* yttrium scandium selenide YSc2Se3 (Immm): r²SCAN orbital-resolved DOS at E_F for Y 4d (eV⁻¹ per Y atom) 0.81, orbital-resolved DOS at E_F for Sc 3d (eV⁻¹ per Sc atom) 1.02, orbital-resolved DOS at E_F for Se 4p (eV⁻¹ per Se atom) 0.067
* Nb8C2N (C2/m): r²SCAN imaginary part of the interband dielectric function at 0.5 eV 63, imaginary part of the interband dielectric function at 0.75 eV 52, imaginary part of the interband dielectric function at 1 eV 43, imaginary part of the interband dielectric function at 1.25 eV 35, imaginary part of the interband dielectric function at 1.5 eV 31, imaginary part of the interband dielectric function at 2 eV 25
* RaMgF4 (Cmc21): r2SCAN shifted to the HSE06 gap threshold energy for direct absorption of 1 per micrometer 8.92 eV, calculated onset–gap separation (E_onset − E_gap) 0.09 eV, threshold energy for direct absorption of 10 per micrometer 9.72 eV, optical absorption coefficient for vertical transitions at a wavelength of 589 nm 0.00 per μm, η_max of an ideal 0.5 μm thick solar cell (direct transitions only) 0.0 %
* Ti2MnCoRh2Ga2 (P-4m2): r²SCAN imaginary part of the interband dielectric function at 0.5 eV 35, imaginary part of the interband dielectric function at 0.75 eV 36, imaginary part of the interband dielectric function at 1 eV 26, imaginary part of the interband dielectric function at 1.25 eV 23, imaginary part of the interband dielectric function at 1.5 eV 20, imaginary part of the interband dielectric function at 2 eV 20